First-principles data

Pt$_2$AgSn$_4$ (#166) was studied in AM05, where its density of states within about 0.4 eV of the Fermi level equals 0.356 states/eV per atom.
TaNb3Ru12 (Im-3m) was studied in LDA, where its density of states within about 0.4 eV of the Fermi level equals 1.119 states/eV per atom.
Within TM, the N$_\text{C}$ defect (site 3 of 7) in Hf$_4$Nb$_2$TiC$_7$ (#44) (1/14 substitution) is found to have a density of states within about 0.4 eV of the Fermi level of 0.250 states/eV per atom.
The Pt$_\text{La}$ (q = 0) defect in La$_3$Pt$_2$In$_3$ (#189) (24-atom supercell) was studied in GGA-PBEsol, where its density of states within about 0.4 eV of the Fermi level equals 0.682 states/eV per atom.
Within MS-PBEl, TaS2 (C2/m) is found to have a density of states within about 0.4 eV of the Fermi level of 0.465 states/eV per atom.
Within r²SCAN, the P$_\text{As}$ defect (next to 2 Hf and 4 La) in La$_4$HfAs$_5$ (#79) (1/15 substitution) is found to have a density of states within about 0.4 eV of the Fermi level of 0.255 states/eV per atom.
Within r²SCAN, the Fe$_\text{Co}$ defect (site 1 of 2) in Sc$_5$Co$_4$Ni (#123) (1/16 substitution) is found to have a density of states within about 0.4 eV of the Fermi level of 0.499 states/eV per atom, a spin polarisation near the Fermi level of -2.54 %, a net spin moment of the cell of 6.036 μB and a largest spin moment on one atom of 2.152 μB.
Within r²SCAN+SOC, the Sn$_\text{Au}$ (q = 0) defect (5-fold site) in Ba$_2$Au$_3$Sn$_4$Ge (#115) (30-atom supercell) is found to have a density of states within about 0.4 eV of the Fermi level of 0.325 states/eV per atom.
Ca substituting for Na in Cs2NaYbCl6 (Fm-3m) (1 in 4) was studied in MGGAC, where its density of states within about 0.4 eV of the Fermi level equals 0.459 states/eV per atom.
The Pt$_\text{Au}$ defect in LaAuCu$_4$ (#216) (1/4 substitution) was studied in vdW-DF-C09, where its density of states within about 0.4 eV of the Fermi level equals 0.467 states/eV per atom.
Within BLYP, SrMg5 (P4/mmm) is found to have a density of states within about 0.4 eV of the Fermi level of 0.495 states/eV per atom.
Mg5Ga2 (C2/c) was studied in PBEsol+D3(BJ), where its density of states within about 0.4 eV of the Fermi level equals 0.335 states/eV per atom.